Computed values

Crystal	Symmetry	System	Functional	Average displacement of first-nearest-neighbor atoms away from the defect site [Å]	Maximum host-atom displacement [Å]
Pt2Pd7	No. 162	neutral vacant platinum site, 27 atoms/cell	r2SCAN	-0.051	0.075
LaRu2Sb2	No. 129	neutral vacant lanthanum site, 30 atoms/cell	r2SCAN	-0.005	0.037
Fe2Co3Pd3	No. 115	neutral iron-on-palladium antisite defect (next to 4 Co, 4 Fe and 4 Pd), 32 atoms/cell	r2SCAN	-0.028	0.061
Li2Cu2TiS4	No. 121	neutral vacant sulfur site, 36 atoms/cell	r2SCAN	-0.080	1.142
Ba2LaFe3O9	No. 164	neutral vacant iron site (site 1 of 2), 45 atoms/cell	r2SCAN	0.240	0.242
Sn2Si5C6Ge	P1	neutral Ge-on-Si antisite (site 3 of 5), 28-atom cell	r2SCAN	0.070	0.078
W2RuCuAl4	No. 25	neutral copper-on-aluminum antisite defect (next to 8 Al and 4 W), 32 atoms/cell	r2SCAN	-0.022	0.076
Zr5Pb3P	No. 193	neutral vacant lead site, 36 atoms/cell	r2SCAN	-0.035	0.096
MgPb2SnTe4	P2/m	neutral Pb vacancy (site 2 of 2), 32-atom cell	r2SCAN	0.066	0.129
HfTiGe	No. 129	neutral germanium-on-titanium antisite defect, 24 atoms/cell	r2SCAN	-0.013	0.134
Mg4YCu2	No. 166	neutral yttrium-on-magnesium antisite defect (4-fold site), 28 atoms/cell	r2SCAN	0.115	0.199
ZrAuGa2	P4/mmm	neutral Zr-on-Au antisite, 32-atom cell	r2SCAN	0.051	0.551
HfTe	No. 187	neutral hafnium-on-tellurium antisite defect, 36 atoms/cell	r2SCAN	-0.037	0.344
HfTiSe4	Imma	neutral Ti-on-Hf antisite, 24-atom cell	r2SCAN	-0.079	0.090
Ba2TiSe4	No. 11	neutral vacant selenium site (site 2 of 3), 28 atoms/cell	r2SCAN	-0.037	0.361
Ca2InBi5	No. 139	neutral calcium-on-bismuth antisite defect (next to 6 Bi, 4 Ca and 2 In), 32 atoms/cell	r2SCAN	-0.003	0.293
ordered Mg0.125Zn0.875O	No. 160	neutral vacant oxygen site (site 2 of 8), 48 atoms/cell	HSE06	-0.163	0.231
Ru2IrCuAl4	No. 123	neutral vacant iridium site, 32 atoms/cell	r2SCAN	0.014	0.073
CoSeBr	No. 59	neutral vacant selenium site, 24 atoms/cell	r2SCAN+rVV10	0.138	0.240
Sc4TiAl3	P4/mmm	neutral Ti-on-Al antisite (site 1 of 3), 32-atom cell	PBEsol	0.007	0.264
In2CrMnO6	P1	neutral O vacancy (site 1 of 6), 30-atom cell	HSE06	-0.005	0.299
Mg6CrNiO8	P4/mmm	neutral O vacancy (next to 2 Cr and 4 Mg), 32-atom cell	r2SCAN	-0.008	0.095
HfZr6N7	C2/m	neutral N vacancy (site 3 of 4), 28-atom cell	r2SCAN	0.045	0.058
CaCo3B2	P6/mmm	neutral B vacancy, 36-atom cell	r2SCAN	0.037	0.084